Computed values

gaseous Rh(acac)(CO), name: (acetylacetonato)(carbonyl)rhodium
functional: binary-encounter-Bethe (BEB) theory on Hartree-Fock orbitals with an ωB97M-V threshold
remark: not checked against measurements; Hartree-Fock's electronic state may differ from DFT's
electron-impact ionization rate coefficient (Maxwellian electrons, kT = 2 eV): 7.7e-16 m³/s
electron-impact ionization rate coefficient (Maxwellian electrons, kT = 3 eV): 4.9e-15 m³/s
electron-impact ionization rate coefficient (Maxwellian electrons, kT = 5 eV): 2.8e-14 m³/s
electron-impact ionization rate coefficient (Maxwellian electrons, kT = 10 eV): 1.4e-13 m³/s

gaseous SFBr, name: bromofluorosulfur
functional: binary-encounter-Bethe (BEB) theory on Hartree-Fock orbitals with an ωB97M-V threshold
remark: not checked against measurements
electron-impact ionization rate coefficient (Maxwellian electrons, kT = 2 eV): 2.2e-16 m³/s
electron-impact ionization rate coefficient (Maxwellian electrons, kT = 3 eV): 1.7e-15 m³/s
electron-impact ionization rate coefficient (Maxwellian electrons, kT = 5 eV): 1.1e-14 m³/s
electron-impact ionization rate coefficient (Maxwellian electrons, kT = 10 eV): 5.5e-14 m³/s